DFT results

## TaC in Fm-3m, dissolved Ir, rich limits set by the pure elements or spontaneous vacancies, ignoring other compounds
PBEsol on r²SCAN geometries results
remark: the same calculation in r2SCAN missed its lab check
Q (V_Ta mechanism, equilibrium, Ta-rich, from the most stable site): 7.76 eV
activation energy for C-vacancy-mediated diffusion at equilibrium under Ta-rich conditions, referenced to the most stable site: 3.95 eV
activation energy for Ta-vacancy-mediated diffusion at equilibrium under C-rich conditions, referenced to the most stable site: 7.33 eV
Q (V_C mechanism, equilibrium, C-rich, from the most stable site): 5.24 eV

## TaN in P-62m, Ga dissolved, Δμi ≤ 0 and vacancy E_f ≥ 0 as the only bounds on the rich limits, no limits from other compounds
optB86b-vdW on r²SCAN geometries results
remark: the same calculation in r2SCAN missed its lab check; may not be converged with the cell's size; this route is in doubt
Q (V_Ta mechanism, equilibrium, Ta-rich, from the most stable site): 7.36 eV
activation energy for Ta-vacancy-mediated diffusion at equilibrium under N-rich conditions, referenced to the most stable site: 4.68 eV

## Ta2C in P-3m1, dissolved Rh, rich limits set by the pure elements or spontaneous vacancies, ignoring other compounds
DFT-r2SCAN results
remark: this method missed its lab check
Q (V_Ta mechanism, equilibrium, Ta-rich, from the most stable site): 8.02 eV
activation energy for Ta-vacancy-mediated diffusion at equilibrium under C-rich conditions, referenced to the most stable site: 6.93 eV